Calculated properties

[r2SCAN+rVV10] BiHgN [C2/m]: quadrupole coupling size (Hg) = 429 MHz, highest NQR line (Hg) = 215 MHz
[DD-RSH-CAM] LiBaAs [P6̄m2, hexagonal], interstitial hydrogen (Hᵢ): transition level above valence band (+1/-1) = 0.34 eV, transition level below conduction band (+1/-1) = 0.99 eV
[r2SCAN+rVV10] La6IrBr10 [P-1]: distance to the next valence band of its spin = 0.05 eV
[r2SCAN] TaCoRh2 [P4/mmm]: Curie Weiss temperature = 412 K
[r2SCAN] Ta₄Zn₃ [P6/mmm, hexagonal]: permittivity at 633 nm (ε1) = 0.33
[r2SCAN with spin–orbit coupling] LiBaGe2 [Pnma], electrons (remark: The undoped crystal's own electrons and holes change the coefficient by 10 μV/K or more up to 10²¹ per cm³ at 300 K, up to 10²¹ at 600 K and up to 10²¹ at 900 K, and the second set's often at heavier doping and lower temperature too. Those values, of which some even have their sign reversed, hang on the overlap, and on giving electrons and holes the same relaxation time. r2SCAN can close a real gap. HSE06 gives these bands no gap): Seebeck coefficient at 900 K (doping 1e+19 per cm³) = 4 μV/K, Seebeck coefficient at 900 K (doping 1e+21 per cm³) = 8 μV/K
[r2SCAN with HSE06 band edges] LuBi(BO₃)₂ [R3̄, rhombohedral], nickel substituting for lutetium (Ni_Lu), defect formation energy minimized over growth conditions: formation energy with Fermi level at valence band top (charge +1) = 0.53 eV
[r2SCAN] CaAu3Si [P4/nmm]: field gradient Vzz (Si) = 0.63 ×10²¹ V/m²
[r2SCAN+rVV10] NbP(001) deposited on GeS(001) (remark: this method failed a lab check: work of separation): work of separation = 1.09 J/m²
[r2SCAN+rVV10 with HSE06 band edges] TeSe₂ [R3̄m, rhombohedral], tellurium vacancy (V_Te) (remark: further charges may be stable): transition level above valence band (+4/+2) = 0.14 eV, transition level below conduction band (+4/+2) = 0.27 eV, transition level above valence band (+2/0) = 0.18 eV, transition level below conduction band (+2/0) = 0.23 eV
[r2SCAN with spin–orbit coupling] V₃Co₂Ga₂ [R3̄m, rhombohedral]: magnetic anisotropy constant = 0.065 MJ/m³, magnetic anisotropy energy = 0.0090 meV per magnetic atom
[r2SCAN+rVV10 and r2SCAN] ordered InAs₀.₅P₀.₅ [P4̄m2, tetragonal]: hole polaron mass = 0.48 m_e
[r2SCAN+rVV10 with HSE06 band edges] F-43m CuBr(100) on P-4m2 InGaP2(001) [zincblende (100)], fit 4 (remark: not checked against measurements): valence offset (film less substrate) = 0.29 eV
[r2SCAN with HSE06 band edges] high-temperature BaGeO₃, lanthanum substituting for barium (La_Ba), defect formation energy minimized over growth conditions: formation energy with Fermi level at valence band top (charge +1) = -2.81 eV, formation energy with Fermi level at valence band top (charge -1) = 6.18 eV
[r2SCAN] Sr₂IrAuN [P4/mmm, tetragonal], 193Ir Mössbauer resonance: quadrupole splitting (Ir) = -8.81 mm/s, field gradient Vzz (Ir) = -57.1 ×10²¹ V/m², field gradient's asymmetry (Ir) = 0.00
[HSE06] zircon-type LuVO₄ [I4₁/amd, tetragonal], oxygen vacancy (Vac_O) (remark: further charges may be stable): transition level above valence band (+2/+1) = 3.16 eV, transition level below conduction band (+2/+1) = 1.32 eV, transition level below conduction band (+1/0) = 0.92 eV